- MgSn3Ge2Si2N8 [P1]: SevenNet-0 (machine-learned potential) mean atomic volume 13 A^3/atom